Calculated properties

With r2SCAN, we obtain for Zn2PbSe4 (I-4, No. 82) a calculated bandgap of 0.37 eV. Calculations on WAs (Cmcm, No. 63) with HISS yield a calculated bandgap of 0.00 eV. With WC, we obtain for Cd4Sn2STe5 (P3m1, No. 156) a calculated bandgap of 0.00 eV. Calculations on Ni3PdRu4Bi8 (P-3m1, No. 164) with r2SCAN yield a calculated bandgap of 0.00 eV. With evGW@r²SCAN, we obtain for SrAg2GeS2Se2 (P1, No. 1) (under biaxial strain of -3% in the (010) plane, other dimensions fixed) a calculated bandgap of 1.22 eV. With vdW-DF-C09, we obtain for ordered Mg0.25Cd0.75Te (Fmm2, No. 42) a calculated bandgap of 1.10 eV. Calculations on C10H4F2O2S (Pnma, No. 62) (P = 3 GPa) with DD-PBE0 yield a calculated bandgap of 5.34 eV. With HSE06, we obtain for HgScAu (P-62m, No. 189) a calculated bandgap of 0.00 eV. Calculations on lutetium (P6_3/mmc, No. 194) (ε = +1.5% along [11-20], all other strain components zero) with PBEsol yield a calculated bandgap of 0.00 eV. As measured, unstrained Lu (P63/mmc) has a band gap of 0 eV (a metal, no gap). Calculations on Sc5Co4Ga (P4/mmm) (+2.4% uniaxial strain along [100]) with TASK yield a calculated bandgap of 0.00 eV. Calculations on strontium metatantalate (P4/mmm, No. 123) with r²SCANh yield a calculated bandgap of 3.43 eV. In the lab, SrTa2O6 (phase not stated) shows a band gap of 4.4 eV (powder). Calculations on Mg5ZnS2Te4 (P3m1) with HSE06 yield a calculated bandgap of 2.49 eV. Calculations on C4H9NO4Se (Pc, No. 7) (P = 3 GPa) with r²SCAN+D3(BJ)-ATM yield a calculated bandgap of 3.99 eV. Calculations on Ag9Al5Ga (R3, No. 146) with BEEF-vdW yield a calculated bandgap of 0.00 eV. With r2SCAN, we obtain for calcium ruthenium trioxide (P6_3/mmc, No. 194) a calculated bandgap of 0.00 eV. Measurements on CaRuO3 (Pnma) find a band gap of 0 eV (a metal, no gap). With HSE06+D3(BJ), we obtain for B3N2P (Fmm2) (at 2 GPa) a calculated bandgap of 0.95 eV.